DFT results

- monoclinic YSc$_{3}$GaN$_{5}$ in Cm, monoclinic, fixed YSc$_{3}$InN$_{5}$ cell: PBEsol average nearest-neighbour interatomic distance 2.200 Å, average nearest-neighbor distance at the 6-coordinate Ga site 2.286 Å
- orthorhombic Fe$_{3}$CoPt$_{3}$Ni$_{5}$ in Pmm2, orthorhombic, -2.25% biaxial strain parallel to (001), zero out-of-plane strain: PBE average nearest-neighbour interatomic distance 2.521 Å, minimum first-shell distance around Fe 2.458 Å, longest Fe bond length in the first coordination shell 2.673 Å
- monoclinic Ir$_{2}$PtNiSi$_{4}$ in Pm, monoclinic, -3% biaxial strain parallel to (001), zero out-of-plane strain: PBEsol average nearest-neighbour interatomic distance 2.341 Å, minimum first-shell distance around Si 2.311 Å, longest Si bond length in the first coordination shell 2.675 Å
- cubic K$_{3}$BiO$_{3}$ in P2$_{1}$3, cubic, -2.25% biaxial strain parallel to (111), zero out-of-plane strain: PBEsol average nearest-neighbour interatomic distance 2.315 Å, minimum first-shell distance around O 2.062 Å, longest O bond length in the first coordination shell 2.066 Å
- Na2CaOF2 in P4/mmm, +1% uniaxial strain along [001], other dimensions held: PBE average nearest-neighbour interatomic distance 2.320 Å, minimum first-shell distance around Ca 2.320 Å, longest Ca bond length in the first coordination shell 2.355 Å
- 2H-SiC in P63mc, +2.4% biaxial strain in the (10-10) plane, other dimensions held: PBEsol average nearest-neighbour interatomic distance 1.901 Å, minimum first-shell distance around C 1.901 Å, longest C bond length in the first coordination shell 1.939 Å
- Ge2SbInTe5 in P3m1, on the lattice of Ge2SbGaTe5: rev-vdW-DF2 average nearest-neighbour interatomic distance 2.941 Å, average nearest-neighbor distance at the 6-coordinate In site 2.998 Å
- orthorhombic zirconium titanate (ZrTiO$_{4}$) in Cmmm, orthorhombic, uniaxially strained by +2.25% along [010], zero transverse strain: PBEsol average nearest-neighbour interatomic distance 1.993 Å, minimum first-shell distance around Ti 1.959 Å, longest Ti bond length in the first coordination shell 2.009 Å
- tetragonal Ru$_{2}$CoPd in P4/mmm, tetragonal, fixed Fe$_{2}$CoPd cell: PBE average nearest-neighbour interatomic distance 2.528 Å, average nearest-neighbor distance at the 13-coordinate Ru site 2.669 Å
- rhombohedral BiSbSeTe$_{2}$ in R3m, rhombohedral, +1.5% biaxial strain parallel to (0001), zero out-of-plane strain: PBE+D3(BJ) average nearest-neighbour interatomic distance 3.036 Å, minimum first-shell distance around Bi 3.061 Å, longest Bi bond length in the first coordination shell 3.091 Å
- rhombohedral Sc$_{3}$GaO$_{6}$ in R3, rhombohedral, fixed In$_{3}$GaO$_{6}$ cell: PBEsol average nearest-neighbour interatomic distance 2.058 Å, average nearest-neighbor distance at the 6-coordinate Sc site 2.167 Å
- ZrTi3S4Se4 in P3m1, on the lattice of ZrSn3S4Se4: rev-vdW-DF2 average nearest-neighbour interatomic distance 2.568 Å, average nearest-neighbor distance at the 6-coordinate Ti site 2.545 Å
- rhombohedral cadmium metasilicate (CdSiO$_{3}$) in R$\bar{3}$c, rhombohedral, fixed MgSiO$_{3}$ cell: PBE average nearest-neighbour interatomic distance 1.853 Å, average nearest-neighbor distance at the 6-coordinate Cd site 2.348 Å
- orthorhombic indium oxide (In$_{2}$O$_{3}$) in Pbca, orthorhombic, +3% biaxial strain parallel to (001), zero out-of-plane strain: PBE average nearest-neighbour interatomic distance 2.194 Å, minimum first-shell distance around O 2.180 Å, longest O bond length in the first coordination shell 2.402 Å
- RuRh in Cmmm, on the lattice of RuAg: PBEsol average nearest-neighbour interatomic distance 2.667 Å, average nearest-neighbor distance at the 10-coordinate Rh site 2.727 Å
- orthorhombic Pb$_{3}$Ga$_{5}$ in C222, orthorhombic, fixed Pb$_{3}$Sn$_{5}$ cell: r2SCAN average nearest-neighbour interatomic distance 2.856 Å, average nearest-neighbor distance at the 6-coordinate Ga site 2.937 Å
- tetragonal FeMn$_{2}$Ni in P4/mmm, tetragonal, fixed FePt$_{2}$Ni cell: LDA average nearest-neighbour interatomic distance 2.609 Å, average nearest-neighbor distance at the 12-coordinate Mn site 2.632 Å
- orthorhombic BaPbSn$_{2}$O$_{6}$ in Pmm2, orthorhombic, +2% biaxial strain parallel to (100), zero out-of-plane strain: PBE average nearest-neighbour interatomic distance 2.228 Å, minimum first-shell distance around Ba 2.936 Å, longest Ba bond length in the first coordination shell 3.172 Å
- Y2Sc4InN7 in R3m, +3% biaxial strain in the (11-20) plane, other dimensions held: PBE average nearest-neighbour interatomic distance 2.351 Å, minimum first-shell distance around N 2.299 Å, longest N bond length in the first coordination shell 2.468 Å
- Fe3Si in Pm-3m, on the lattice of Fe3Ge: PBE average nearest-neighbour interatomic distance 2.572 Å, average nearest-neighbor distance at the 12-coordinate Si site 2.572 Å
- tetragonal CsScHf$_{2}$O$_{6}$ in P4/mmm, tetragonal, fixed CsYHf$_{2}$O$_{6}$ cell: PBE average nearest-neighbour interatomic distance 2.208 Å, average nearest-neighbor distance at the 12-coordinate Sc site 2.741 Å
- orthorhombic KAlHf$_{2}$S$_{5}$O in Amm2, orthorhombic, fixed RbAlHf$_{2}$S$_{5}$O cell: PBE average nearest-neighbour interatomic distance 2.313 Å, average nearest-neighbor distance at the 10-coordinate K site 3.416 Å
- SnGeSe$_{4}$, freestanding sheet, under an in-plane biaxial strain of -2.4%: PBEsol average nearest-neighbour interatomic distance 2.567 Å, separation of the outermost nuclei along the surface normal 3.181 Å, minimum first-shell distance around Ge 2.543 Å, longest Ge bond length in the first coordination shell 2.560 Å
- trigonal Cd$_{3}$ZnS$_{4}$ in P3m1, trigonal, fixed Cd$_{3}$ZnSe$_{4}$ cell: PBEsol average nearest-neighbour interatomic distance 2.547 Å, average nearest-neighbor distance at the 4-coordinate S site 2.585 Å
- Sn4ZrSe10 in P-3m1, on the lattice of Sn4GeSe10: PBE+D3(BJ) average nearest-neighbour interatomic distance 2.709 Å, average nearest-neighbor distance at the 6-coordinate Zr site 2.693 Å
- trigonal Hf$_{3}$S$_{4}$Se$_{2}$ in P$\bar{3}$m1, trigonal, +1.5% shear, axes [0001] and [1$\bar{1}$00]: PBE+D3(BJ) average nearest-neighbour interatomic distance 2.583 Å, minimum first-shell distance around Se 2.652 Å, longest Se bond length in the first coordination shell 2.654 Å
- δ-TiCu, uniaxially strained by +3.6% along [100], zero transverse strain: PBEsol average nearest-neighbour interatomic distance 2.688 Å, minimum first-shell distance around Ti 2.688 Å, longest Ti bond length in the first coordination shell 2.785 Å
- HfZr3O8 in Amm2, +1.8% shear strain between [001] and [010]: PBEsol average nearest-neighbour interatomic distance 2.070 Å, minimum first-shell distance around O 2.060 Å, longest O bond length in the first coordination shell 2.594 Å
- cadmium iodide (CdI$_{2}$), freestanding sheet, under an in-plane biaxial strain of +2%: PBEsol average nearest-neighbour interatomic distance 2.995 Å, separation of the outermost nuclei along the surface normal 3.335 Å, minimum first-shell distance around Cd 2.995 Å, longest Cd bond length in the first coordination shell 2.995 Å
- orthorhombic Ga$_{3}$PAs$_{2}$ in Imm2, orthorhombic, fixed Ga$_{3}$PSb$_{2}$ cell: PBE average nearest-neighbour interatomic distance 2.551 Å, average nearest-neighbor distance at the 4-coordinate As site 2.614 Å
- Hf3ZrC4 in R-3m, -2.25% uniaxial strain along [0001], other dimensions held: PBE average nearest-neighbour interatomic distance 2.313 Å, minimum first-shell distance around C 2.309 Å, longest C bond length in the first coordination shell 2.331 Å
- orthorhombic manganese sulfide (MnS) in Cmc2$_{1}$, orthorhombic, +1.5% shear, axes [100] and [010]: PBEsol average nearest-neighbour interatomic distance 2.315 Å, minimum first-shell distance around S 2.315 Å, longest S bond length in the first coordination shell 2.333 Å